Formula, Space group, Functional, Formation energy [eV/atom]
LaMg2Ga4, "Immm, No. 71", r2SCAN meta-GGA, -0.45